Calculated properties

Q: What does HSE06+D3 give for AgNCO (P-1)?
A: The ΔE vs. Cmcm order is 27.68 meV per atom.